{"compound": "Rb2NaHoF6", "space_group": "No. 87", "system": "F vacancy, site 4e at 0 0 0.26", "method": "DD-RSH-CAM", "remark": "4f levels left out", "(0/+1) defect level above the top of the valence band [eV]": 10.28, "(0/+1) defect level below the bottom of the conduction band [eV]": 2.93, "(-1/0) defect level above the top of the valence band [eV]": 11.68, "(-1/0) defect level below the bottom of the conduction band [eV]": 1.53}
{"compound": "calcium magnesium pyrophosphate", "space_group": "No. 2", "system": "Mg vacancy", "method": "HSE06", "(+1/+2) defect level above the top of the valence band [eV]": 0.31, "(+1/+2) defect level below the bottom of the conduction band [eV]": 6.91, "(-2/-1) defect level above the top of the valence band [eV]": 1.39, "(-2/-1) defect level below the bottom of the conduction band [eV]": 5.83}
{"compound": "Sr2Si2Se5", "space_group": "No. 14", "system": "H in an interstitial position", "method": "r2SCAN+rVV10 with HSE06 band edges", "remark": "further charges may be stable", "(-1/+1) defect level above the top of the valence band [eV]": 1.40, "(-1/+1) defect level below the bottom of the conduction band [eV]": 1.45}
{"compound": "2H-tungsten diselenide", "system": "Sn substituting for W", "method": "DD-RSH-CAM", "(0/+1) defect level above the top of the valence band [eV]": 0.08, "(0/+1) defect level below the bottom of the conduction band [eV]": 1.44, "(-1/0) defect level above the top of the valence band [eV]": 0.61, "(-1/0) defect level below the bottom of the conduction band [eV]": 0.90, "(-2/-1) defect level above the top of the valence band [eV]": 1.17, "(-2/-1) defect level below the bottom of the conduction band [eV]": 0.34}